Calculated properties

1. zinc-blende GaAs in F-43m, vacancy of Ga next to interstitial H, charge -1, spin 1/2, about Cs symmetry, nucleus: As with 3 Ga at 2.43 to 2.46 Å, with the most spin, mean of 2 alike: hybrid DFT (HSE06) (remark: probably depends on the cell's size) arsenic-75 quadrupolar coupling constant CQ 44.3 MHz, EFG asymmetry (Vxx − Vyy)/Vzz 0.53, site spin magnetisation (Voronoi-cell integration) 0.252 electrons, integrated s spin density inside the atomic PAW sphere 0.017 electrons, Np↑ − Np↓ in the atom's PAW sphere 0.132 electrons
2. quartz (silicon dioxide) in No. 154, pair made of an As dopant on a Si site and an interstitial H atom (As_Si–H_i), charge +1, spin 1/2, about C1 symmetry, nucleus: As with 4 O at 1.71 to 2.20 Å, part of the defect and with the most spin: r2SCAN on HSE06 geometries (remark: this charge is never the stable one) arsenic-75 quadrupolar coupling constant CQ -78.2 MHz, site spin magnetisation (Voronoi-cell integration) 0.388 electrons
3. gallium(III) nitride, pair made of an As dopant on a N site and a missing Ga atom (AsN–VGa), charge -2, spin 1/2, about Cs symmetry, nucleus: As with 3 Ga at 2.36 to 2.37 Å, part of the defect and with the most spin: hybrid DFT (HSE06) arsenic-75 quadrupolar coupling constant CQ 169 MHz, EFG asymmetry (Vxx − Vyy)/Vzz 0.07, site spin magnetisation (Voronoi-cell integration) 0.352 electrons, integrated s spin density inside the atomic PAW sphere 0.087 electrons, Np↑ − Np↓ in the atom's PAW sphere 0.164 electrons, d-projected spin magnetization within the atom's PAW sphere -0.001 electrons
4. diamond (carbon), As–vacancy pair (AsC–VC), charge 0, spin 1/2, about C2h symmetry, nucleus: As with 6 C at 1.99 to 2.02 Å, part of the defect, 2.01 Å from the atom with the most spin: PBEsol on HSE06 geometries arsenic-75 quadrupolar coupling constant CQ 61.3 MHz, site spin magnetisation (Voronoi-cell integration) 0.015 electrons
5. aluminium nitride, As dopant on an Al site (AsAl), charge -3, spin 1/2, about C1 symmetry, nucleus: As with 1 N at 2.01 Å and 2 Al at 2.52 to 2.58 Å, part of the defect and with the most spin: r2SCAN on HSE06 geometries (remark: this charge is never the stable one) arsenic-75 quadrupolar coupling constant CQ -324 MHz, site spin magnetisation (Voronoi-cell integration) 0.444 electrons
6. elemental silicon, pair made of a substitutional As dopant and a substitutional Pt dopant (AsSi–PtSi), charge -1, spin 1, about C3v symmetry, nucleus: As with 3 Si at 2.37 Å and 1 Pt at 2.42 Å, part of the defect, 2.42 Å from the atom with the most spin: hybrid DFT (HSE06) (remark: the ground state is unsure; sensitive to the k-mesh) arsenic-75 quadrupolar coupling constant CQ -114 MHz, EFG asymmetry (Vxx − Vyy)/Vzz 0.00, site spin magnetisation (Voronoi-cell integration) 0.030 electrons, integrated s spin density inside the atomic PAW sphere -0.004 electrons, Np↑ − Np↓ in the atom's PAW sphere -0.013 electrons, d-projected spin magnetization within the atom's PAW sphere 0.010 electrons
7. β-trisilicon tetranitride, As dopant on a N site (AsN), charge -1, spin 1/2, on the N site with 3 Si at a mean 1.74 Å, about C1 symmetry, nucleus: As with 3 Si at 2.15 to 2.25 Å, part of the defect, 2.25 Å from the atom with the most spin: hybrid DFT (HSE06) (remark: this charge is never the stable one) arsenic-75 quadrupolar coupling constant CQ 48.5 MHz, EFG asymmetry (Vxx − Vyy)/Vzz 0.88, site spin magnetisation (Voronoi-cell integration) 0.005 electrons, Np↑ − Np↓ in the atom's PAW sphere 0.002 electrons
8. 4H-carborundum in No. 186, pair made of an As dopant on a Si site and a missing Si atom (AsSi–VSi), 4H polytype, charge -2, spin 1/2, on the quasi-cubic site of Si and the quasi-cubic site of Si, about C1 symmetry, nucleus: As with 4 C at 1.81 to 1.96 Å, part of the defect, 4.87 Å from the atom with the most spin: DD-PBE0 on HSE06 geometries arsenic-75 quadrupolar coupling constant CQ -85.1 MHz, site spin magnetisation (Voronoi-cell integration) 0.002 electrons
9. sapphire (aluminium oxide), As dopant on an Al site (AsAl), charge -3, spin 1/2, about C1 symmetry, nucleus: As with 2 O at 1.99 to 2.01 Å, part of the defect and with the most spin: PBEsol on HSE06 geometries (remark: this charge is never the stable one; the sign means little, as η is near 1) arsenic-75 quadrupolar coupling constant CQ -413 MHz
10. monoclinic ZrO2 in P21/c, As on Zr's site, charge -2, spin 1/2, about C1 symmetry, nucleus: As with 2 O at 1.84 to 1.85 Å, part of the defect and with the most spin: r2SCAN on HSE06 geometries (remark: this charge is never the stable one) arsenic-75 quadrupolar coupling constant CQ -239 MHz, site spin magnetisation (Voronoi-cell integration) 0.579 electrons